Formula, Space group, Case, Functional, Lowest optical-branch frequency at the BZ center (negative for an imaginary mode) [cm^-1]
B11 TiAg, P4/nmm, "+2.4% uniaxial strain along [110], other dimensions held", r²SCAN, 86.02
VW2Ta3, "P4/mmm, tetragonal", -, SevenNet-l3i5 (machine-learned potential), 63.62
AlCaSb, "I4/mmm, tetragonal", -, PET-OMAD-S (machine-learned potential), 64.82
InAlPSb, Pmm2, -, HSE, 37.75